We ran vdW-DF2 on alpha-Li2O and found that its bulk modulus B0 is 80 GPa. As measured, it has a bulk modulus of 90 GPa (anti-fluorite).

When rock salt MnS is calculated with revPBE, the cell parameter a is 5.189 Å. In experiments on it, a = 5.21 Å (NaCl type (B1), 299 K).